Calculated properties

Q: What does DFT (r2SCAN) give for MgSn2O3 in Pnma?
A: The r2SCAN-calculated ε_inf is 6.43.

Task: estimate the DFT (r2SCAN) result for RbNa2P in Pmmn.
Answer: r2SCAN-calculated ε_inf 6.07

Task: estimate the DFT (r2SCAN) result for LuScN2 in R-3m.
Answer: r2SCAN-calculated ε_inf 10.66

Q: What does DFT (r2SCAN) give for HgGa2Se2 in R-3m?
A: The r2SCAN-calculated ε_inf is 7.23.

Task: estimate the DFT (r2SCAN) result for K2GeTe3O12 in R-3m.
Answer: r2SCAN-calculated ε_inf 3.44

Task: estimate the DFT (r2SCAN) result for BaP2 in P21/c.
Answer: r2SCAN-calculated ε_inf 9.17

Q: What does DFT (r2SCAN) give for CdSiAsP in Cc?
A: The r2SCAN-calculated ε_inf is 10.40.

Q: What does DFT (r2SCAN) give for BiBO3 in P21/c?
A: The r2SCAN-calculated ε_inf is 4.21.

Q: What does DFT (r2SCAN) give for Ba3TaAs3O in Pnma?
A: The r2SCAN-calculated ε_inf is 6.73.

Q: What does DFT (r2SCAN) give for Ag2CdSnSeS3 in Cm?
A: The r2SCAN-calculated ε_inf is 7.39.

Q: What does DFT (r2SCAN) give for TaNbO5 in Pnma?
A: The r2SCAN-calculated ε_inf is 4.04.

Task: estimate the DFT (r2SCAN) result for Na3AgS2 in Ibam.
Answer: r2SCAN-calculated ε_inf 3.80

Task: estimate the DFT (r2SCAN) result for GaNbO4 in C2/m.
Answer: r2SCAN-calculated ε_inf 4.20

Q: What does DFT (r2SCAN) give for La6WO12 in R-3?
A: The r2SCAN-calculated ε_inf is 4.38.

Task: estimate the DFT (r2SCAN) result for PbMg8Hg3S12 in P1.
Answer: r2SCAN-calculated ε_inf 4.90

Q: What does DFT (r2SCAN) give for YSb3Se6 in P21/m?
A: The r2SCAN-calculated ε_inf is 11.50.

Task: estimate the DFT (r2SCAN) result for BaZnB2O5 in C2.
Answer: r2SCAN-calculated ε_inf 2.88

Q: What does DFT (r2SCAN) give for Bi2WO6 in C2/m?
A: The r2SCAN-calculated ε_inf is 6.12.

Task: estimate the DFT (r2SCAN) result for Sr2PbO4-type Cd2SnO4.
Answer: r2SCAN-calculated ε_inf 4.72

Task: estimate the DFT (r2SCAN) result for ScGeSe3 in R-3.
Answer: r2SCAN-calculated ε_inf 7.88

Q: What does DFT (r2SCAN) give for Tb2SiO4Se in Pbcm?
A: The r2SCAN-calculated ε_inf is 4.80.

Task: estimate the DFT (r2SCAN) result for Ag2BeSiTe4 in I-4.
Answer: r2SCAN-calculated ε_inf 9.05

Q: What does DFT (r2SCAN) give for COS in R3m?
A: The r2SCAN-calculated ε_inf is 2.53.

Task: estimate the DFT (r2SCAN) result for MgZn4O5 in P3m1.
Answer: r2SCAN-calculated ε_inf 3.94

Task: estimate the DFT (r2SCAN) result for Na3GeTe3 in P21/c.
Answer: r2SCAN-calculated ε_inf 5.97

Q: What does DFT (r2SCAN) give for Na3Sr2TaO6 in Fddd?
A: The r2SCAN-calculated ε_inf is 3.30.

Q: What does DFT (r2SCAN) give for LiGeSbSe3 in P21/c?
A: The r2SCAN-calculated ε_inf is 17.44.

Task: estimate the DFT (r2SCAN) result for Cu2CdGeS4 in I-42m.
Answer: r2SCAN-calculated ε_inf 8.18

Task: estimate the DFT (r2SCAN) result for AgMg2InS4 in Pmn21.
Answer: r2SCAN-calculated ε_inf 4.77

Q: What does DFT (r2SCAN) give for Be2Sn2AsP3 in C2?
A: The r2SCAN-calculated ε_inf is 10.18.

Q: What does DFT (r2SCAN) give for NaCu2NbS4 in Ama2?
A: The r2SCAN-calculated ε_inf is 4.80.

Task: estimate the DFT (r2SCAN) result for InGa2As3 in Cc.
Answer: r2SCAN-calculated ε_inf 12.05